a freestanding (011)-oriented monoclinic Hf$_{0.5}$Zr$_{0.5}$O$_{2}$ (P21/c) thin film with a thickness of 8 cation layers (Hf and Zr occupying alternate planes, 1×2 surface unit cell, adsorbate-free) was studied in PBEsol on r2SCAN+rVV10 geometries (remark: not checked against measurements), where its surface energy σ (mean of both faces) equals 1.56 J/m², its ΔE vs. bulk monoclinic (P21/c) equals 457.1 meV per cation and its absolute difference in E$_{vac}$ between the top and bottom surfaces equals 0.00 eV.
The reaction RuCp2 → C10H9Ru* + H* (by C-H scission; RuCp2 = bis(cyclopentadienyl)ruthenium) at a full inhibitor layer of aniline (bound by aniline → C6H6N* + ½ H2; 1.9 per nm²), less one molecule per cell, on pristine Ru(0001) (cell footprint 1.57 nm²) was studied in r2SCAN+rVV10, where its C–H distance between the reacting atoms in the transition state equals 1.54 Å, its H–Ru distance between the reacting atoms in the transition state equals 1.66 Å and its C–Ru distance between the reacting atoms in the transition state equals 2.02 Å.